Compound	Case	Functional	Remark	Core-level Ti 2p3/2 binding-energy shift (relative to the substrate's own line) [eV]
bare TiN(100)	surface Ti atom (bonded to 5 N, and to O of the adsorbate; 0.1 Å below the adsorbate-free surface's top heavy atom; one of 2 alike) beside the adsorbed product of the step Ru(dmbd)(CO)3 → Ru(dmbd)(CO)2* + CO* (dmbd = 2,3-dimethylbutadiene), coverage 0.86 per nm²	PBEsol ΔSCF on r2SCAN+rVV10 geometries	its lab check passed, but had no case like this; the product may have lower forms	0.16
bare TiSi2 (001) substrate (C54 phase)	surface Ti atom (bonded to 6 Si, and to 5 C of the adsorbate; 0.5 Å above the adsorbate-free surface's top heavy atom) beside intact adsorbed Pt(MeCp)Me3, coverage 0.64 per nm²	RPBE ΔSCF on r2SCAN+rVV10 geometries	its lab check passed, but had no case like this; the thin slab distorts; the surface is metastable, as it has a lower form; partly dissociated, with a bond stretched by over 18%; at best metastable, as a reacted form is lower	0.86